According to r²SCAN+rVV10, the reaction Si-H* + MoO2Cl2 → Si-(MoO2Cl2·H)* on silicon (100) surface, 2×1 dimer reconstruction, with one hydrogen atom on each dimer atom (supercell area of 1.18 nm²) has an interatomic distance across the newly formed H–Mo bond in the relaxed product of 1.69 Å and an interatomic distance across the newly formed O–Si bond in the relaxed product of 1.67 Å.